Simulation summary

Compound & Symmetry & Case & Functional & Remark & Result \\
\hline
chalcopyrite MgSiAs2 & - & - & GGA-PBEsol & - & volume 23.4 Å³ per atom \\
Al2 Ga1 In1 Sb4 & Cm & (010)-oriented surface, film thickness 8.8 Å & LAK & doubtful: it includes the strain energy of another functional's geometry & surface energy 0.54 J/m² \\
Cd1 Cu1 Mg1 O3 & Cm & - & GGA-PBEsol & - & density of states within about 0.4 eV of the Fermi level 0.416 states/eV per atom; spin polarisation near the Fermi level -30.76 %; largest spin moment on one atom 0.453 μB \\
Mg3ZnSe4 & Cmmm & - & GGA-PBEsol & - & volume 19.8 Å³ per atom \\
bct Sn & I4/mmm & Pb substituting for Sn, 3.12% Pb & r²SCAN & - & density of states within about 0.4 eV of the Fermi level 0.531 states/eV per atom \\
Ge1 Hf2 Si3 & C2 & (100)-oriented surface, film thickness 8.8 Å & GGA-PBE & - & work function 4.02 eV \\
C4 Ge1 Si3 Sn2 & Cm & neutral Sn-on-Si antisite (SnSi) (next to 3 C), simulation box of 30 atoms & GGA-PBEsol & - & mean outward shift of the defect site's first shell of neighbours 0.220 Å; largest shift of a host atom 0.221 Å \\
Ge1 Ir1 Pt1 Si1 & Pmn21 & (100)-oriented surface, film thickness 7.2 Å & PW91 & - & density of states within about 0.2 eV of the Fermi level 0.519 states/eV per atom \\
xenotime YPO4 & - & substitutional N impurity at the O site (NO), 1 out of 24 & r²SCAN & - & net spin moment of the cell 1 μB; largest spin moment on one atom 0.494 μB \\
As1 P1 Ta2 & Imm2 & (010)-oriented surface, film thickness 10.2 Å & GGA-PBEsol & - & surface energy 2.84 J/m² \\
Al2 Li1 Na1 Se4 & C2221 & (010)-oriented surface, film thickness 9.6 Å & HSE06@PBE & - & computed band gap 2.00 eV \\
HfZrC2 & R-3m & Ge substituting for C, 1 in 32 & r²SCAN & doubtful: the k-mesh, or the interpolation on it, may be too coarse & density of states within about 0.4 eV of the Fermi level 0.091 states/eV per atom \\
CuO & - & (101) film, about 10 Å thick & RPBE+D3 & - & work function 5.25 eV \\
Cd1 Mg2 O4 Zn1 & R-3m & - & SevenNet-0 (machine-learned potential) & - & elastic constant C44 48.17 GPa; Poisson's ratio (Hill average) 0.332; longitudinal speed of sound in a polycrystal 6.432 km/s; transverse speed of sound in a polycrystal 3.228 km/s; elastic Debye temperature 487.9 K \\
Ge1 Si1 & R-3m & (0001)-oriented surface, film thickness: 12.9 Å, termination: H & GGA-PBE & - & ionization potential 4.64 eV \\
H2CoO2 & P-3m1 & sheet, 2 layers & HSE & - & largest spin moment on one atom 2.724 μB \\
zinc-blende SnC & F-43m & - & vdW-DF-cx & - & volume 16.5 Å³ per atom \\
Ga4N3As & Amm2 & - & MACE-MPA-0 (machine-learned potential) & - & volume 14.3 Å³ per atom \\
Ga1 In1 S2 & R3m & substitutional Sn impurity at the Ga site (SnGa), 1 out of 7 & PBE+D3(BJ) & - & lattice constant a 3.776 Å; lattice constant c 23.61 Å; mean distance from the doped site to its 4 nearest neighbours 2.691 Å; change in volume per atom 2.636 % \\
Nb1 W1 & Cmmm & (010)-oriented surface, film thickness 9.0 Å & GGA-PBE & - & work function 4.60 eV \\
Ge1 Mo1 Si1 & I4mm & (110)-oriented surface, film thickness 6.8 Å & WC & - & density of states within about 0.2 eV of the Fermi level 0.699 states/eV per atom \\
Nb1 Ta1 W2 & P2/m & - & GGA-PBEsol & - & density of states within about 0.4 eV of the Fermi level 0.657 states/eV per atom \\
PbFCl-type CaFBr & P4/nmm & neutral O interstitial (O_i), simulation box of 24 atoms & GGA-PBEsol & - & computed widest gap near the Fermi level 2.438 eV; computed gap between filled and empty levels 2.438 eV \\
As3 Ga3 In1 Sb1 & Cm & (010)-oriented surface, film thickness 4.2 Å & GGA-PBEsol & - & mean distance to the nearest neighbour 2.457 Å; distance between the film's outermost nuclei 3.209 Å; shortest distance between two atoms 2.399 Å \\